crystal	symmetry	functional	result
La2NiRhO6	C2/m	r2SCAN+U	volume magnetization μ0M 0.29 T; Fermi-level spin polarization -95 %
Rb2CrU2S6	C2/m	r2SCAN+rVV10	volume magnetization μ0M 0.30 T; Fermi-level spin polarization 100 %
Sr3YCo2O8	Pm	r2SCAN+U	volume magnetization μ0M 0.20 T; Fermi-level spin polarization 100 %
Na4MnIn3Se8	R-3m	r²SCAN	volume magnetization μ0M 0.12 T; Fermi-level spin polarization 100 %
Ti4Fe2O	Fd-3m	r²SCAN	volume magnetization μ0M 0.18 T; Fermi-level spin polarization -6 %
Fe2Zn	Cmcm	r²SCAN	volume magnetization μ0M 1.57 T; Fermi-level spin polarization -17 %
Sc3AgC	I4/mcm	r²SCAN	volume magnetization μ0M 0.036 T; Fermi-level spin polarization -15 %
Na2EuF6	Amm2	r²SCAN	volume magnetization μ0M 0.53 T
CuMnCrSe4	Imma	r²SCAN	volume magnetization μ0M 0.50 T; Fermi-level spin polarization 78 %
Sc3Mg3Co	Fd-3m	r²SCAN	volume magnetization μ0M 0.045 T; Fermi-level spin polarization 18 %
CsCrVI6	P312	r2SCAN+U+rVV10	volume magnetization μ0M 0.18 T
C30H22Cl4CuN8O4	P-1	r2SCAN+rVV10	volume magnetization μ0M 0.016 T